[LAK on r2SCAN geometries] amorphous InGaZnO4 (cooled at 270 K/ps), In atom (bonded to 5 O; 3.99 Å from the defect) at an O vacancy (charge 0; the missing O was bonded to 2 In and 1 Zn; nearest metals Zn at 1.7 Å, In at 1.8 Å, In at 2.3 Å, Ga at 3.2 Å and Ga at 3.2 Å) (remark: such values missed their lab check, which had only other elements; a learned potential made the glass): ¹¹⁵In quadrupolar coupling constant C_Q = 199 MHz